Simulation summary

orthorhombic Pca2_1 Hf0.5Zr0.5O2 with La and Sc on 6.25% and 6.25% of the cation sites and compensating V_O on 3.12% of the O sites (unstressed, one Hf14Zr14La2Sc2O62 SQS, uniform polarization inversion, polar → tetragonal → reversed polar) was studied in r2SCAN+rVV10 (remark: not checked against measurements; the polar phase is strongly distorted; the tetragonal structure is distorted; the reversed state isn't stable), where its barrier to reach the tetragonal phase equals 23.6 meV per formula unit.
The hafnium-boron pair (Hf_Si–B_Si) in β-silicon nitride (charge -1, C1 but nearly Cs symmetry, local vibrational mode: the 3rd highest of 3, in a phonon gap) was studied in RPBE at r2SCAN's lattice (remark: its lab check passed, but had no case like this; may lie within the host's longitudinal optical band), where its harmonic wavenumber equals 764 cm-1.